r2SCAN run on lead ruthenium oxide (Pb3Ru2O8) (C2, monoclinic) finished: E_form = -1.16 eV/atom
r2SCAN run on copper magnesium oxide (Cu4MgO3) (P2/c, monoclinic) finished: E_form = -1.07 eV/atom
r2SCAN run on Hf-Nb-Cu compound Hf2Nb2Cu3 (P6/mmm, hexagonal), without spin polarization finished: E_form = -0.09 eV/atom
r2SCAN run on TiTa4C4As (P63/mmc, hexagonal) finished: E_form = -0.73 eV/atom
r2SCAN+rVV10 run on Th3IrH4O4 (P4/mmm) finished: E_form = -2.36 eV/atom
r2SCAN run on titanium technetium oxide (Ti2TcO6) (C2/m, monoclinic) finished: E_form = -2.71 eV/atom
r2SCAN run on bismuth rhodium oxide (BiRhO4) (I41md, tetragonal) finished: E_form = -0.93 eV/atom
r2SCAN+rVV10 run on bismuth indium telluride (BiIn3Te6) (P21/m, monoclinic) finished: E_form = -0.36 eV/atom